Computed values

reaction InH(OH)(g) + e⁻ → InH(g) + OH⁻(g)
functional: PBE0-D3(BJ)//ωB97X-D3(BJ)
remark: not checked against measurements
thermochemical reaction threshold ΔE(0 K): 0.82 eV

dissociative electron ionisation of isolated Pt(PF3) (products: Pt⁺, PF3, 2 e⁻)
functional: CCSD(T)//ωB97X-D3(BJ)
remark: not checked against measurements; includes a large, rough spin-orbit shift
thermochemical reaction threshold ΔE(0 K): 11.88 eV